Computed values

## orthorhombic Ag2PtCu2Al3 (space group Cmm2)
GGA-PBEsol results
lowest optical phonon at the zone centre (negative if imaginary): 36.07 cm⁻¹